Computed values

Within r2SCAN+D4, ClNZn2 (#156) is found to have a formation energy from the elements of -0.46 eV/atom.